First-principles data

When Cs2BeO2 in C2/m is calculated with LDA, the average ε_∞ is 3.177 and the directionally averaged long-wavelength refractive index is 1.782.

We ran PBEsol+SOC on the point defect Ag_Sr in orthorhombic strontium stannate in Pnma (1 in every 8 substituted) and found that its total magnetic moment per cell is 0.980 μB, its largest atomic spin magnetic moment is 0.328 μB and its maximum absolute m_orb over all atomic sites is 0.042 μB.

We ran PBEsol on a (100)-oriented V7Sn surface in I4/mmm (thickness t = 4.3 Å) and found that its calculated VBM–CBM gap is 0.00 eV.

We ran r2SCAN on a (110)-oriented Ca4Mg surface in P-42_1c (thickness t = 9.9 Å) and found that its vacuum work function is 2.64 eV.

We ran HSE06 on a (100)-oriented SrAu2SnS4 surface in I222 (thickness t = 16.2 Å) and found that its calculated direct band gap is 2.013 eV.

We ran LDA on the point defect Ga_Zn in Au7Zn in Fm-3m (1 in every 4 substituted) (remark: doubtful: it includes the strain energy of another functional's geometry) and found that its ΔE_sub is 0.05 eV.

When the (001) surface of Pd8AuIn2 in Immm (18.0 Å film) is calculated with PBEsol, the average DOS within approximately ±0.2 eV of the Fermi level is 0.706 states/eV per atom.

When a (10-10)-oriented Ag5Cu surface in P-3m1 (thickness t = 12.3 Å) is calculated with LDA, the average DOS within approximately ±0.2 eV of the Fermi level is 0.291 states/eV per atom.

We ran PBEsol on the neutral point defect V_B in PuB2C in R-3m (cell size N_atoms = 24) (remark: doubtful: the result may have an error that comes from the set-up or the analysis) and found that its average outward movement of the atoms coordinating the defect site is -0.176 Å.

We ran HSE06 on the point defect Al_Ge (next to 2 Ge, 3 Si and 5 W) in W4MoGe5Si5 in P1 (1 in every 10 substituted) (remark: doubtful: it includes the strain energy of another functional's geometry) and found that its ΔE_sub is -0.66 eV.

When the neutral point defect Au_Zn in Mg3Au2Zn2 in Cmmm (cell size N_atoms = 28) is calculated with r2SCAN (remark: doubtful), the average DOS within approximately ±0.4 eV of the Fermi level is 0.255 states/eV per atom.

We ran rVV10 on GaGeSb in P-3m1 and found that its average DOS within approximately ±0.4 eV of the Fermi level is 0.106 states/eV per atom.